Relaxed structures from a DFT study of interstitial H near the interface of amorphous HfO2 on amorphous SiO2

They can include metastable forms and reference structures, such as a clean host or a free molecule. Learned potentials proposed many of the starting structures, and made any amorphous part.

A periodic cell (HHf40O150Si35, charge +1), relaxed in r2SCAN:
226
Lattice="11 0 0 0 11 0 0 0 24.3671" pbc="T T T"
O 7.053 3.676 0.108
Hf 8.047 7.367 0.116
Si 8.03 2.363 0.185
Hf 3.279 10.725 0.265
O 0.808 8.628 0.486
O 1.205 3.281 0.583
O 7.069 1.222 0.915
Hf 4.353 7.581 0.935
O 9.349 2.806 1.069
Hf 10.617 4.657 1.127
Hf 10.804 10.239 1.243
O 1.559 0.241 1.324
O 8.74 5.766 1.337
O 6.27 8.032 1.275
O 9.056 8.688 1.426
Hf 7.314 10.084 1.502
O 3.961 0.845 1.885
O 3.396 9.241 1.906
O 9.131 0.161 1.982
Hf 2.244 2.12 2.078
O 0.616 5.931 2.325
O 4.211 3.309 2.438
O 3.422 6.685 2.49
Hf 5.691 1.912 2.635
O 7.415 2.957 2.92
O 5.842 10.784 2.895
O 0.296 1.684 3.033
Hf 7.841 4.935 3.002
O 0.24 9.102 2.977
Hf 9.325 1.918 3.094
O 9.813 4.173 3.211
Hf 1.677 7.637 3.256
O 1.799 3.662 3.413
O 5.899 5.466 3.447
O 7.649 9.262 3.365
Hf 9.384 8.299 3.473
Hf 3.698 10.458 3.522
Hf 3.886 4.964 3.595
O 2.61 1.068 3.967
O 8.264 6.661 4.07
Hf 0.381 5.028 4.338
O 8.266 0.641 4.38
O 10.924 7.118 4.518
O 2.754 8.792 4.515
O 5.488 1.68 4.612
O 2.203 6.018 4.64
Hf 6.673 10.241 4.84
Hf 1.172 2.045 5.02
O 10.025 2.401 5.193
O 4.677 10.257 5.231
O 3.951 3.917 5.339
O 7.522 4.445 5.266
Hf 6.568 6.346 5.375
O 6.162 8.299 5.36
O 9.355 9.036 5.412
O 4.55 6.343 5.603
O 0.361 0.219 5.705
O 1.289 3.916 5.855
O 10.127 5.291 6.007
Hf 9.286 0.366 6.092
Hf 4.162 8.417 6.156
Hf 4.543 2.201 6.29
Hf 8.909 3.698 6.413
Hf 9.901 7.312 6.369
O 2.523 1.707 6.637
Hf 2.809 5.204 6.592
O 7.377 10.681 6.699
O 7.952 6.717 6.952
O 8.507 1.855 7.198
O 0.541 8.057 7.24
Hf 0.948 10.093 7.224
O 2.9 9.825 7.278
O 4.985 0.61 7.534
O 3.128 7.068 7.458
O 6.043 2.89 7.56
O 9.913 10.361 7.796
O 5.132 8.732 7.926
O 3.502 3.739 7.967
O 1.251 5.452 8.036
O 10.977 2.895 8.07
Hf 6.88 0.963 8.242
H 10.25 2.296 8.307
O 8.87 4.325 8.34
O 5.671 5.752 8.356
Hf 1.99 2.273 8.553
O 1.044 0.45 8.711
Hf 7.724 6.032 8.89
Hf 4.108 10.394 8.938
Hf 1.753 7.359 8.958
O 9.726 6.577 9.149
Hf 5.223 3.904 9.202
Hf 10.782 4.726 9.23
Hf 4.871 7.411 9.4
O 3.452 1.36 9.518
O 3.178 8.667 9.624
O 6.17 10.445 9.57
O 8.542 1.108 9.66
O 0.454 8.9 9.704
O 6.938 7.593 9.837
Hf 10.223 10.716 9.778
O 3.367 6.143 10.009
O 6.04 2.155 10.08
O 7.003 4.54 10.155
O 1.412 3.541 10.251
O 0.843 6.161 10.527
Hf 8.014 2.83 10.664
O 9.062 9.281 10.693
O 9.854 3.693 10.831
O 4.055 3.762 10.944
Hf 10.336 7.633 10.926
Hf 7.067 9.361 11.019
O 10.905 0.922 11.131
O 5.11 8.387 11.307
O 3.97 10.683 11.297
Hf 4.232 1.754 11.451
Hf 2.543 5.08 11.491
Hf 0.295 2.649 11.882
O 8.908 6.611 11.922
Si 4.19 9.377 12.231
O 7.295 10.919 12.178
O 2.407 1.988 12.355
O 7.909 2.424 12.537
O 0.346 7.862 12.569
O 5.452 1.654 12.96
O 0.997 4.394 12.97
O 3.463 5.902 13.036
O 7.235 8.221 13.012
O 2.911 8.746 12.984
Si 6.999 1.195 13.115
Si 8.357 7.053 13.355
O 5.206 9.77 13.463
O 0.334 1.949 13.761
Si 1.863 1.481 13.85
O 1.998 10.908 13.96
Si 0.046 7.63 14.13
O 7.674 5.87 14.207
Si 6.144 8.679 14.196
O 9.637 4.193 14.256
O 9.439 7.807 14.303
Si 0.228 4.604 14.438
Si 4.303 6.041 14.405
O 5.329 7.321 14.439
Si 2.289 9.393 14.356
O 7.403 0.892 14.639
O 5.058 4.614 14.624
O 0.432 6.181 14.69
O 2.81 2.2 14.914
O 0.939 8.717 14.908
Si 8.392 4.759 15.158
O 7.042 9.367 15.354
O 3.369 9.325 15.55
O 7.219 3.796 15.756
O 0.709 3.902 15.808
O 3.448 6.284 15.777
Si 7.683 10.829 15.8
Si 5.602 3.907 15.987
O 9.25 10.908 16.231
O 4.954 2.446 16.301
Si 3.398 2.015 16.41
O 9.14 5.435 16.415
O 0.321 1.463 16.848
O 3.072 0.528 16.922
Si 3.368 9.956 17.038
O 6.923 0.266 17.146
Si 0.9 2.98 17.118
O 5.071 4.824 17.235
Si 4.18 6.193 17.231
Si 10.026 0.673 17.445
O 2.502 2.957 17.381
O 5.271 7.362 17.493
O 4.807 9.872 17.672
Si 8.924 5.727 17.98
O 2.401 9.083 17.986
O 9.167 1.824 18.235
O 7.59 6.548 18.178
Si 6.184 10.37 18.245
O 3.067 6.461 18.377
O 0.161 3.507 18.466
O 10.179 6.584 18.5
Si 6.422 7.506 18.623
O 6.994 9.021 18.629
O 10.382 10.58 18.59
O 8.71 4.355 18.797
Si 9.696 3.119 19.067
Si 2.599 7.877 19.059
O 5.956 0.26 19.553
O 1.197 7.637 19.755
Si 10.658 7.25 19.88
O 5.904 7.065 20.098
Si 9.898 10.215 20.096
O 3.653 8.356 20.212
O 9.847 8.609 20.242
O 8.437 10.808 20.441
Si 7.024 0.534 20.715
O 9.689 2.874 20.684
O 7.205 2.125 20.82
O 10.456 6.165 21.078
Si 4.732 7.539 21.111
O 10.958 10.889 21.129
Si 8.376 2.87 21.639
O 3.946 6.278 21.753
O 7.838 4.338 22.047
O 6.364 -0.001 22.08
O 5.431 8.505 22.24
O 1.066 7.49 22.543
Si 0.452 0.31 22.596
O 1 1.853 22.612
Si 10.689 6.573 22.629
O 5.218 4.205 22.696
O 2.614 4.093 22.804
Si 3.893 5.126 22.906
O 8.572 2.051 23.046
Si 6.127 9.742 23.027
O 1.758 10.263 22.952
Si 6.7 4.623 23.175
O 9.456 7.446 23.152
Si 1.967 2.794 23.532
Si 1.636 8.634 23.489
O 6.755 6.161 23.589
O 10.844 5.338 23.672
O 7.502 9.348 23.811
O 10.433 10.964 23.773
O 3.214 8.577 23.858
O 3.067 1.776 24.166
O 3.951 5.892 24.326
O 5.231 10.254 24.297

A periodic cell (HHf40O150Si35, charge -1), relaxed in r2SCAN:
226
Lattice="11 0 0 0 11 0 0 0 24.3671" pbc="T T T"
O 7.031 3.7 0.055
Si 7.978 2.376 0.177
Hf 8.048 7.361 0.172
Hf 3.336 10.799 0.211
O 1.215 3.262 0.56
O 0.815 8.766 0.613
O 7.01 1.271 0.924
Hf 4.337 7.633 0.892
O 9.298 2.804 1.061
O 1.663 0.298 1.247
Hf 10.587 4.62 1.152
O 6.254 8.024 1.223
O 9.029 8.722 1.427
Hf 10.829 10.468 1.426
O 8.72 5.827 1.491
Hf 7.255 10.106 1.494
O 3.993 0.935 1.864
O 3.479 9.32 1.865
O 8.986 0.157 2.002
Hf 2.224 2.12 2.086
O 0.659 5.877 2.264
O 4.154 3.416 2.533
O 3.455 6.743 2.457
Hf 5.646 1.992 2.734
O 0.139 1.364 2.849
O 5.841 10.835 2.944
O 7.375 3.043 2.978
O 0.205 9.188 3.025
Hf 9.233 1.902 3.122
O 9.823 4.131 3.221
Hf 1.634 7.664 3.202
Hf 7.915 5 3.253
O 7.533 9.167 3.328
O 1.48 3.45 3.403
Hf 9.342 8.338 3.442
Hf 3.736 10.484 3.503
O 5.997 5.543 3.641
Hf 4.029 5.135 3.68
O 2.53 1.024 3.922
Hf 0.406 5.011 4.318
O 8.377 6.708 4.345
O 8.181 0.628 4.39
O 10.934 7.136 4.388
O 2.768 8.787 4.439
O 2.207 6.017 4.557
O 5.335 1.736 4.66
Hf 6.687 10.133 4.885
Hf 1.147 2 5.044
O 10.023 2.34 5.166
O 4.697 10.202 5.218
O 3.899 3.92 5.312
O 7.672 4.462 5.446
O 9.297 9.134 5.354
O 6.173 8.197 5.479
O 4.484 6.323 5.568
O 0.308 0.187 5.701
O 1.312 3.926 5.791
Hf 6.55 6.244 5.75
O 10.195 5.321 6.001
Hf 9.226 0.37 6.118
Hf 4.133 8.402 6.14
Hf 9.845 7.306 6.221
Hf 4.443 2.262 6.398
Hf 9.128 3.637 6.594
Hf 2.78 5.187 6.593
O 2.424 1.684 6.653
O 7.33 10.669 6.734
O 8.073 6.833 7.071
O 0.475 8.059 7.12
O 8.374 1.875 7.159
Hf 0.831 10.073 7.245
O 2.802 9.714 7.287
O 4.914 0.593 7.526
O 3.209 7.044 7.483
O 5.923 2.925 7.643
O 9.886 10.498 7.848
O 0.026 3.135 7.882
O 3.436 3.744 7.933
O 5.092 8.814 7.895
O 1.25 5.577 7.963
O 5.87 5.815 8.037
Hf 6.795 1.015 8.261
O 8.822 4.303 8.48
Hf 1.769 2.237 8.594
O 1.175 0.289 8.791
Hf 1.695 7.454 8.794
Hf 3.993 10.408 8.92
Hf 7.801 6.08 8.969
Hf 10.856 4.699 9.18
O 9.821 6.558 9.195
Hf 5.096 4.047 9.281
Hf 4.91 7.429 9.332
O 3.418 1.41 9.507
O 0.458 8.964 9.583
O 6.119 10.497 9.582
O 8.482 1.201 9.694
O 3.198 8.548 9.661
H 0.164 1.869 9.827
O 6.944 7.66 9.792
O 3.852 5.816 9.924
Hf 10.275 10.983 9.88
O 5.984 2.251 10.105
O 1.486 3.673 10.187
O 6.874 4.678 10.19
O 1.086 6.308 10.433
Hf 7.988 2.961 10.611
O 9.104 9.367 10.627
Hf 10.395 7.732 10.847
O 9.888 3.722 10.858
Hf 7.105 9.416 10.962
O 3.991 3.694 11.106
O 3.959 10.648 11.227
O 5.13 8.375 11.296
Hf 4.23 1.718 11.424
Hf 2.577 5.14 11.473
O 10.654 0.696 11.669
Hf 0.343 2.553 11.665
O 8.913 6.651 11.772
Si 4.195 9.372 12.195
O 7.31 10.913 12.198
O 2.34 1.746 12.341
O 7.827 2.481 12.464
O 0.389 7.763 12.518
O 1.073 4.315 12.762
O 2.843 8.91 12.944
O 5.43 1.592 12.972
O 3.465 6.025 13.038
O 7.28 8.208 12.961
Si 7.001 1.221 13.082
Si 8.387 7.004 13.24
O 5.211 9.745 13.439
O 0.391 2.324 13.841
Si 1.751 1.43 13.855
O 7.698 5.79 14.05
Si 0.098 7.372 14.054
Si 6.207 8.69 14.137
O 1.454 10.868 14.051
O 9.495 7.65 14.23
O 9.598 4.042 14.261
Si 0.255 4.227 14.298
Si 2.111 9.42 14.313
Si 4.318 6.105 14.399
O 0.418 5.882 14.499
O 5.398 7.341 14.47
O 7.478 0.949 14.607
O 5.023 4.646 14.606
O 2.83 1.947 14.919
O 0.995 8.422 14.896
Si 8.405 4.75 15.091
O 7.125 9.401 15.272
O 3.238 9.549 15.46
O 7.208 3.832 15.732
Si 7.759 10.854 15.737
O 0.69 3.861 15.848
O 3.489 6.355 15.791
Si 5.597 3.916 15.943
O 4.977 2.44 16.232
O 9.326 10.9 16.196
O 9.088 5.52 16.346
Si 3.439 1.976 16.416
O 0.407 1.403 16.881
Si 3.407 9.984 16.992
O 7.016 0.25 17.114
O 3.187 0.565 17.142
Si 0.947 2.945 17.13
O 5.049 4.787 17.22
Si 4.202 6.179 17.241
O 2.558 2.981 17.332
Si 10.082 0.638 17.438
O 4.925 9.784 17.401
O 5.335 7.289 17.549
Si 8.982 5.725 17.934
O 2.492 9.072 17.956
Si 6.211 10.327 18.142
O 9.211 1.794 18.2
O 7.68 6.541 18.301
O 3.086 6.452 18.389
O 0.234 3.426 18.517
O 10.26 6.54 18.491
O 7.009 9.001 18.617
O 10.409 10.559 18.609
O 8.785 4.32 18.695
Si 6.474 7.476 18.673
Si 9.732 3.081 19.047
Si 2.64 7.883 19.05
O 5.904 0.212 19.449
O 1.232 7.683 19.755
Si 10.7 7.241 19.876
Si 9.871 10.196 20.101
O 5.946 7.071 20.154
O 3.708 8.38 20.182
O 9.851 8.585 20.22
O 8.382 10.763 20.358
Si 6.964 0.483 20.63
O 9.636 2.843 20.66
O 7.157 2.071 20.765
O 10.517 6.182 21.097
Si 4.736 7.541 21.122
O 10.839 10.89 21.206
Si 8.311 2.832 21.604
O 3.896 6.287 21.701
O 7.772 4.309 21.967
O 6.31 10.928 21.988
O 5.4 8.471 22.293
O 0.96 1.88 22.592
Si 0.39 0.342 22.653
O 5.185 4.246 22.663
Si 10.663 6.587 22.667
O 1.022 7.529 22.664
O 2.572 4.127 22.771
Si 3.855 5.154 22.877
O 8.501 2.038 23.023
Si 6.148 9.72 23.017
O 1.698 10.3 22.955
Si 6.681 4.641 23.134
O 9.412 7.448 23.146
Si 1.965 2.803 23.496
O 6.789 6.171 23.553
Si 1.577 8.711 23.582
O 10.768 5.33 23.694
O 3.181 8.653 23.847
O 7.522 9.351 23.787
O 10.427 0.059 23.889
O 3.123 1.795 24.021
O 3.919 5.944 24.276
O 5.288 10.273 24.294

A periodic cell (HHf40O150Si35, charge +2, net moment 1 μB), relaxed in r2SCAN:
226
Lattice="11 0 0 0 11 0 0 0 24.3671" pbc="T T T"
O 7.034 3.626 0.115
Hf 8.014 7.338 0.121
Si 8.037 2.331 0.169
Hf 3.234 10.697 0.266
O 0.812 8.584 0.502
O 1.188 3.273 0.631
O 7.081 1.184 0.907
Hf 4.33 7.55 0.927
O 9.349 2.776 1.066
Hf 10.563 4.645 1.086
Hf 10.775 10.188 1.214
O 6.237 8.022 1.277
O 1.513 0.24 1.36
O 8.708 5.736 1.362
O 9.044 8.667 1.427
Hf 7.305 10.054 1.499
O 3.922 0.827 1.9
O 3.348 9.211 1.916
O 9.149 0.145 2.005
Hf 2.232 2.106 2.105
O 0.577 5.922 2.3
O 4.201 3.297 2.45
O 3.423 6.651 2.51
Hf 5.692 1.893 2.569
O 7.427 2.915 2.928
O 5.826 10.757 2.873
O 0.229 9.11 2.983
O 0.327 1.744 3.106
Hf 9.305 1.882 3.116
Hf 7.838 4.9 3.055
O 9.808 4.127 3.22
Hf 1.685 7.674 3.242
O 7.626 9.226 3.357
O 1.881 3.765 3.476
O 5.908 5.405 3.503
Hf 9.378 8.3 3.499
Hf 3.7 10.448 3.514
Hf 3.891 4.954 3.626
O 2.619 1.071 4.029
O 8.26 6.646 4.102
Hf 0.313 5.085 4.258
O 8.266 0.588 4.39
O 5.503 1.67 4.537
O 10.91 7.13 4.502
O 2.764 8.798 4.51
O 2.171 6.056 4.657
Hf 6.679 10.213 4.836
Hf 1.093 1.887 5.087
O 9.995 2.302 5.235
O 4.676 10.291 5.235
O 7.601 4.43 5.316
Hf 6.579 6.316 5.419
O 6.154 8.283 5.376
O 9.325 9.008 5.44
O 3.934 3.93 5.453
O 4.526 6.37 5.573
O 1.278 3.888 5.691
O 0.339 0.135 5.782
O 10.178 5.278 6.013
Hf 9.222 0.351 6.158
Hf 4.514 2.082 6.189
Hf 4.175 8.463 6.174
Hf 9.884 7.279 6.406
Hf 8.988 3.647 6.495
Hf 2.815 5.35 6.517
O 2.512 1.794 6.695
O 7.332 10.652 6.708
O 7.944 6.701 6.971
O 8.349 1.861 7.178
O 0.568 8.013 7.194
O 2.846 9.843 7.296
Hf 0.877 10.009 7.338
O 4.944 0.568 7.512
O 5.818 2.896 7.547
O 3.211 7.097 7.5
O 9.844 10.345 7.836
O 0.102 3.074 7.868
O 5.126 8.781 7.933
O 1.277 5.545 7.952
O 3.324 4.002 8.202
Hf 6.794 0.969 8.261
O 5.698 5.753 8.349
O 8.822 4.281 8.403
Hf 1.819 2.206 8.587
O 0.978 0.421 8.796
H 2.929 4.63 8.848
Hf 7.737 6.051 8.931
O 9.76 6.589 9.015
Hf 1.746 7.359 8.961
Hf 4.06 10.417 8.971
Hf 10.807 4.661 9.138
Hf 5.268 3.913 9.26
Hf 4.86 7.425 9.372
O 3.466 1.411 9.499
O 3.166 8.668 9.636
O 0.437 8.9 9.619
O 6.114 10.475 9.601
O 8.489 1.088 9.659
O 6.922 7.63 9.804
Hf 10.121 10.786 9.813
O 6.077 2.18 10.048
O 3.355 6.112 9.985
O 1.39 3.537 10.242
O 6.988 4.572 10.205
O 0.849 6.151 10.477
Hf 8.059 2.859 10.629
O 9.05 9.28 10.69
O 9.867 3.757 10.825
Hf 10.323 7.622 10.85
O 4.045 3.786 10.97
Hf 7.043 9.37 11.027
O 10.836 0.976 11.166
O 5.085 8.393 11.284
O 3.923 10.692 11.295
Hf 4.183 1.765 11.453
Hf 2.533 5.106 11.548
O 8.847 6.606 11.783
Hf 0.261 2.695 11.917
Si 4.161 9.376 12.218
O 7.32 10.906 12.195
O 2.376 2.02 12.358
O 7.946 2.417 12.493
O 0.331 7.785 12.5
O 5.472 1.665 12.902
O 1.017 4.426 12.991
O 7.197 8.192 12.957
O 2.871 8.754 12.957
Si 7.017 1.209 13.094
O 3.477 5.944 13.05
Si 8.317 7.006 13.244
O 5.191 9.758 13.442
O 0.324 1.992 13.79
Si 1.848 1.505 13.863
O 1.982 10.931 13.924
O 7.654 5.804 14.081
Si 0.014 7.615 14.069
O 9.402 7.748 14.193
Si 6.154 8.685 14.176
O 9.659 4.205 14.259
Si 2.232 9.41 14.318
Si 4.315 6.059 14.431
Si 0.242 4.627 14.471
O 5.351 7.331 14.478
O 7.395 0.931 14.63
O 5.048 4.619 14.628
O 0.441 6.207 14.701
O 0.849 8.763 14.818
O 2.817 2.205 14.916
Si 8.378 4.772 15.116
O 7.088 9.392 15.29
O 3.29 9.309 15.522
O 7.221 3.806 15.737
O 0.722 3.933 15.84
O 3.452 6.29 15.797
Si 7.726 10.847 15.765
Si 5.605 3.903 15.985
O 9.304 10.938 16.16
O 4.971 2.435 16.289
Si 3.413 2.009 16.412
O 9.081 5.526 16.356
O 0.356 1.473 16.84
O 3.076 0.522 16.916
Si 3.382 9.949 17.001
Si 0.928 2.986 17.136
O 7.023 0.236 17.155
O 5.071 4.811 17.238
Si 4.17 6.174 17.257
Si 10.048 0.682 17.409
O 2.532 2.961 17.385
O 4.88 9.877 17.49
O 5.25 7.343 17.553
Si 8.921 5.751 17.941
O 2.468 9.084 18.004
O 9.185 1.831 18.195
O 7.593 6.553 18.224
Si 6.198 10.356 18.205
O 3.042 6.435 18.393
O 0.19 3.496 18.49
O 10.189 6.594 18.458
O 10.377 10.581 18.558
O 8.733 4.356 18.721
Si 6.409 7.486 18.671
O 6.957 9.007 18.679
Si 9.701 3.121 19.038
Si 2.605 7.865 19.067
O 5.92 0.257 19.502
O 1.186 7.665 19.747
Si 10.647 7.262 19.845
O 5.904 7.025 20.146
Si 9.879 10.221 20.06
O 3.654 8.326 20.235
O 9.826 8.615 20.213
O 8.418 10.822 20.396
Si 6.986 0.513 20.674
O 9.644 2.877 20.657
O 7.156 2.102 20.825
O 10.427 6.174 21.043
Si 4.718 7.498 21.138
O 10.933 10.888 21.115
Si 8.34 2.851 21.618
O 3.915 6.24 21.77
O 6.34 10.938 22.032
O 7.798 4.313 22.052
O 5.402 8.45 22.29
O 1.031 7.467 22.541
Si 0.413 0.289 22.587
Si 10.65 6.553 22.598
O 0.956 1.833 22.653
O 5.181 4.165 22.727
O 2.575 4.067 22.829
Si 3.86 5.092 22.921
O 8.57 2.033 23.029
Si 6.093 9.72 23.023
O 1.722 10.241 22.967
Si 6.669 4.582 23.189
O 9.42 7.413 23.156
Si 1.614 8.601 23.485
Si 1.931 2.775 23.562
O 10.801 5.302 23.635
O 6.725 6.116 23.627
O 7.465 9.331 23.825
O 10.391 10.918 23.758
O 3.191 8.556 23.859
O 3.028 1.759 24.205
O 3.916 5.863 24.342
O 5.184 10.268 24.274

A periodic cell (HHf40O150Si35, charge +1), relaxed in r2SCAN:
226
Lattice="11 0 0 0 11 0 0 0 24.3671" pbc="T T T"
O 7.027 3.645 0.092
Hf 8.021 7.352 0.118
Si 8.02 2.345 0.165
Hf 3.254 10.711 0.256
O 0.78 8.6 0.492
O 1.156 3.273 0.567
O 7.071 1.203 0.906
Hf 4.328 7.568 0.923
O 9.331 2.796 1.054
Hf 10.59 4.658 1.131
Hf 10.783 10.207 1.246
O 1.53 0.222 1.326
O 8.708 5.747 1.33
O 6.242 8.031 1.258
O 9.042 8.659 1.441
Hf 7.321 10.076 1.516
O 3.95 0.834 1.864
O 3.401 9.24 1.894
O 9.127 0.151 1.994
Hf 2.234 2.118 2.045
O 0.574 5.945 2.341
O 4.194 3.295 2.386
O 3.398 6.687 2.489
Hf 5.678 1.902 2.603
O 7.405 2.934 2.913
O 5.847 10.786 2.894
O 0.278 1.725 3.018
Hf 7.814 4.917 3.002
O 0.217 9.086 2.996
Hf 9.299 1.914 3.096
O 9.796 4.17 3.213
Hf 1.658 7.629 3.275
O 1.817 3.695 3.368
O 5.868 5.427 3.446
O 7.645 9.243 3.375
Hf 9.376 8.271 3.519
Hf 3.693 10.46 3.508
Hf 3.831 4.931 3.551
O 2.582 1.064 3.923
O 8.231 6.636 4.059
O 8.264 0.622 4.392
Hf 0.348 5.04 4.358
O 2.742 8.805 4.512
O 5.458 1.707 4.583
O 2.184 6.027 4.639
O 10.898 7.102 4.572
Hf 6.682 10.218 4.848
Hf 1.141 2.054 4.966
O 9.992 2.409 5.201
O 4.689 10.257 5.207
O 3.943 3.945 5.318
O 7.528 4.421 5.273
Hf 6.544 6.318 5.366
O 6.166 8.283 5.366
O 9.321 8.983 5.464
O 4.532 6.361 5.628
O 0.324 0.235 5.654
O 1.295 3.915 5.811
Hf 9.261 0.402 6.122
O 10.123 5.282 6.084
Hf 4.173 8.436 6.156
Hf 4.542 2.239 6.258
O 2.526 1.677 6.548
Hf 8.898 3.682 6.461
Hf 9.87 7.287 6.477
Hf 2.816 5.242 6.585
O 7.362 10.67 6.718
O 7.886 6.657 6.969
Hf 0.948 10.074 7.129
O 8.42 1.864 7.188
O 0.573 8.072 7.227
O 2.897 9.847 7.211
O 4.951 0.648 7.5
O 3.213 7.08 7.543
O 6.006 2.929 7.574
O 9.933 10.36 7.781
O 3.453 3.755 7.95
O 5.124 8.818 7.908
O 1.276 5.544 7.983
O 0.086 2.977 8.077
Hf 6.832 0.97 8.235
Hf 1.89 2.205 8.382
O 8.805 4.285 8.418
O 5.615 5.765 8.418
O 1.111 0.351 8.682
Hf 7.684 6.048 8.936
Hf 4.027 10.475 8.913
O 9.727 6.637 8.967
Hf 1.741 7.38 8.958
Hf 10.787 4.666 9.088
Hf 5.169 3.905 9.201
Hf 4.828 7.483 9.355
O 3.434 1.452 9.531
O 3.139 8.764 9.595
O 6.091 10.504 9.576
O 8.485 1.068 9.66
O 0.428 8.879 9.739
Hf 10.222 10.731 9.749
O 6.9 7.665 9.774
O 6.006 2.209 10.112
O 6.95 4.558 10.182
O 3.308 6.304 10.157
O 1.506 3.508 10.289
H 2.525 3.491 10.41
O 0.786 6.107 10.441
Hf 8.083 2.882 10.556
O 9.064 9.289 10.684
O 9.942 3.72 10.809
Hf 10.301 7.581 10.842
O 3.866 3.838 10.962
Hf 7.05 9.409 10.966
O 10.924 0.949 11.098
O 5.084 8.45 11.277
O 3.952 10.754 11.341
Hf 4.243 1.783 11.46
Hf 2.459 5.354 11.673
O 8.766 6.559 11.69
Hf 0.299 2.638 11.924
Si 4.172 9.417 12.225
O 7.27 10.897 12.208
O 2.392 2.002 12.385
O 8.008 2.403 12.424
O 0.422 7.481 12.484
O 5.517 1.732 12.94
O 7.174 8.175 12.913
O 2.85 8.793 12.914
Si 7.059 1.239 13.072
O 0.984 4.428 13.054
O 3.451 6.037 13.201
Si 8.271 6.962 13.16
O 5.163 9.751 13.496
O 0.33 1.973 13.804
Si 1.866 1.502 13.881
O 7.631 5.758 14.01
Si 0.019 7.511 14.041
O 1.987 10.932 13.995
O 9.407 7.686 14.063
Si 6.185 8.694 14.16
Si 2.204 9.389 14.296
O 9.648 4.209 14.418
Si 4.349 6.102 14.545
O 5.41 7.344 14.549
O 7.492 0.965 14.601
Si 0.241 4.595 14.553
O 5.049 4.641 14.701
O 0.794 8.746 14.712
O 0.423 6.176 14.836
O 2.827 2.204 14.942
Si 8.335 4.836 15.157
O 7.162 9.404 15.23
O 3.222 9.216 15.525
Si 7.773 10.857 15.724
O 7.229 3.819 15.777
O 0.747 3.883 15.909
O 3.538 6.324 15.939
Si 5.618 3.878 16.028
O 9.339 10.898 16.162
O 5.014 2.391 16.271
Si 3.463 1.962 16.412
O 8.866 5.765 16.37
O 3.184 0.46 16.893
O 0.417 1.397 16.853
Si 3.424 9.878 16.98
O 7.01 0.226 17.089
Si 0.985 2.906 17.179
O 5.076 4.712 17.327
Si 10.102 0.61 17.414
O 2.588 2.88 17.421
Si 4.303 6.147 17.367
O 4.94 9.721 17.417
O 5.519 7.191 17.572
Si 8.981 5.755 17.978
O 2.517 9.085 18.048
Si 6.231 10.3 18.136
O 9.235 1.741 18.21
O 10.342 6.486 18.439
O 8.82 4.259 18.534
O 3.229 6.492 18.526
O 0.266 3.375 18.554
O 7.062 9 18.624
O 10.427 10.501 18.551
O 7.804 6.54 18.683
Si 6.544 7.478 18.784
Si 9.741 3.051 19.025
Si 2.667 7.9 19.146
O 5.928 0.194 19.435
Si 10.706 7.201 19.842
O 1.238 7.634 19.767
Si 9.893 10.156 20.049
O 5.896 7.134 20.221
O 9.853 8.546 20.172
O 3.65 8.422 20.34
O 8.425 10.76 20.35
Si 6.991 0.454 20.619
O 9.613 2.881 20.642
O 7.157 2.044 20.775
O 10.466 6.137 21.053
O 10.911 10.842 21.121
Si 4.701 7.548 21.218
Si 8.302 2.827 21.598
O 3.893 6.261 21.774
O 7.744 4.288 21.998
O 6.334 10.878 21.967
O 5.398 8.43 22.403
O 1.022 7.489 22.536
Si 0.404 0.279 22.587
O 0.947 1.825 22.597
Si 10.65 6.561 22.61
O 5.161 4.183 22.715
O 2.558 4.074 22.79
Si 3.837 5.102 22.919
O 1.718 10.245 22.948
O 8.534 2.03 23.014
Si 6.116 9.734 23.048
O 9.4 7.425 23.114
Si 6.654 4.594 23.169
Si 1.908 2.776 23.518
Si 1.599 8.621 23.49
O 6.738 6.126 23.598
O 10.806 5.341 23.672
O 7.496 9.368 23.834
O 10.395 10.933 23.774
O 3.178 8.569 23.86
O 3.012 1.769 24.164
O 3.896 5.867 24.34
O 5.209 10.316 24.268
